When the recoil ejection of HfCl from the surface of hydroxylated monoclinic HfO2(001), with 7.6 bridging OH per nm², then modified (OH replaced by Cl: 1.9 per nm²) (kick along the outward normal to the group HfCl as a whole, which has 5 Hf-O bonds to the surface and whose Hf lies 2.25 Å below the highest atom, 1.06 nm² cell at 0 K, one trajectory after a recoil of 20.37 eV, the departing fragment being the kicked atoms with any ligands that hung on them, less any that have broken away) is calculated with r2SCAN molecular dynamics (remark: may be off, as the trajectory didn't conserve energy well), the magnetic moment within the departing fragment's atomic spheres (at 119.05 fs) is 0.00 μB, the magnetic moment within the departing fragment's atomic spheres (at 146.44 fs) is 0.00 μB, the magnetic moment within the departing fragment's atomic spheres (at 177.94 fs) is 0.00 μB, the magnetic moment within the departing fragment's atomic spheres (at 209.44 fs) is 0.00 μB, the magnetic moment within the departing fragment's atomic spheres (at 237.94 fs) is 0.00 μB and the magnetic moment within the departing fragment's atomic spheres (at 267.94 fs) is 0.00 μB. We ran r2SCAN molecular dynamics on the recoil ejection of SiCl(OH) from the surface of HCl-modified (1.4 nm⁻²) reconstructed a-SiO2 surface with OH (kick along the outward normal to the group SiCl(OH) as a whole, which has 2 Si-O bonds to the surface and whose Si lies 2.65 Å below the highest atom, 1.45 nm² cell at 0 K, one trajectory after a recoil of 17.84 eV, the departing fragment being the kicked atoms with any ligands that hung on them, less any that have broken away) (remark: may be off, as the trajectory didn't conserve energy well; a learned potential made the glass) and found that its magnetic moment within the departing fragment's atomic spheres (at 8.22 fs) is 0.00 μB, its magnetic moment within the departing fragment's atomic spheres (at 16.79 fs) is 0.00 μB, its magnetic moment within the departing fragment's atomic spheres (at 28.77 fs) is 0.00 μB, its magnetic moment within the departing fragment's atomic spheres (at 43.65 fs) is 0.00 μB, its magnetic moment within the departing fragment's atomic spheres (at 64.61 fs) is 0.11 μB and its magnetic moment within the departing fragment's atomic spheres (at 108.78 fs) is 0.00 μB.